Computed values

Calculations on Co3Ir5 in C2/c with r2SCAN yield a DOS at the Fermi level of 0.89 per eV per atom. With r2SCAN, we obtain for Zr2CoBi in P21/m a DOS at the Fermi level of 0.56 per eV per atom. With r2SCAN+rVV10, we obtain for Ba2Pd4Bi3As in P-4m2 a DOS at the Fermi level of 0.54 per eV per atom. Calculations on Rh6AuIn5 in Cmmm with r2SCAN yield a DOS at the Fermi level of 0.19 per eV per atom. With r2SCAN, we obtain for SrMg3Al8 in P3m1 a DOS at the Fermi level of 0.41 per eV per atom. Calculations on Y2CuN in Cmcm with r2SCAN yield a DOS at the Fermi level of 0.44 per eV per atom. Calculations on SrMg9Au2 in I41/amd with r2SCAN yield a DOS at the Fermi level of 0.46 per eV per atom. With r2SCAN, we obtain for V14MoIr in P4/mmm a DOS at the Fermi level of 1.26 per eV per atom. Calculations on Nd2Ni7P4 in Pmn21 with r2SCAN yield a DOS at the Fermi level of 0.58 per eV per atom. With r2SCAN, we obtain for Sc2MgIr3 in Cmmm a DOS at the Fermi level of 0.31 per eV per atom. Calculations on ScAgGe in P-6m2 with r2SCAN yield a DOS at the Fermi level of 0.15 per eV per atom. With r2SCAN, we obtain for Nb4C2PS in P-6m2 a DOS at the Fermi level of 0.37 per eV per atom.